Task: estimate the GGA-PBEsol result for Cd3Zn3S5Se (Pmm2, #25) (at 12 GPa) (remark: doubtful).
Answer: electronic density of states near the Fermi level (within about 0.4 eV) 0.112 states/eV per atom

Task: estimate the LDA result for VNbO4 (Cmmm, #65).
Answer: atomic volume 10.5 A^3/atom